[GGA-PBEsol] SnZr2HfS8 (space group #82), P = 1 GPa: a = 6.137 Å, lattice parameter c = 12.80 Å, density ρ = 5.073 g/cm³, average nearest-neighbor distance = 2.474 Å, d_min(Sn–first shell) = 2.413 Å, distance from tin to the furthest atom in its first coordination sphere = 2.413 Å
[GGA-PBEsol] MnS (space group R-3m): a = 3.572 Å, lattice parameter c = 8.651 Å, density ρ = 4.533 g/cm³, average nearest-neighbor distance = 2.517 Å; vs measured: MnS (alabandite, Fm-3m): density 4.0546 g/cm³ (X-ray)
[GGA-PBE] PbSb2O6 (space group R-3m): a = 10.58 Å, lattice parameter c = 11.28 Å, density ρ = 7.472 g/cm³, average nearest-neighbor distance = 2.066 Å, d_min(Pb–first shell) = 2.422 Å, distance from lead to the furthest atom in its first coordination sphere = 2.846 Å
[GGA-PBEsol] ZrMoN2 (space group P-3m1), +0.5% biaxial strain in the (0001) plane: a = 2.948 Å, lattice parameter c = 5.781 Å, density ρ = 8.213 g/cm³, average nearest-neighbor distance = 2.209 Å, d_min(N–first shell) = 2.184 Å, distance from nitrogen to the furthest atom in its first coordination sphere = 2.283 Å
[rev-vdW-DF2] Ge2SbGaTe5 (space group #156): a = 4.198 Å, lattice parameter c = 16.82 Å, density ρ = 6.306 g/cm³, average nearest-neighbor distance = 2.927 Å
[GGA-PBE] BiCd2 (space group #194), P = 3 GPa: a = 5.367 Å, lattice parameter c = 6.139 Å, density ρ = 9.409 g/cm³, average nearest-neighbor distance = 3.069 Å, d_min(Cd–first shell) = 3.069 Å, distance from cadmium to the furthest atom in its first coordination sphere = 3.458 Å
[GGA-PBE] Hf2ZrCN2 (space group I4/mmm), -0.8% biaxial strain in the (001) plane: a = 3.219 Å, lattice parameter c = 13.91 Å, density ρ = 11.25 g/cm³, average nearest-neighbor distance = 2.274 Å, d_min(C–first shell) = 2.270 Å, distance from carbon to the furthest atom in its first coordination sphere = 2.276 Å
[GGA-PBE] TaAs (space group P-6m2): a = 3.417 Å, lattice parameter c = 3.486 Å, density ρ = 12.05 g/cm³, average nearest-neighbor distance = 2.632 Å, d_min(Ta–first shell) = 2.632 Å, distance from tantalum to the furthest atom in its first coordination sphere = 2.632 Å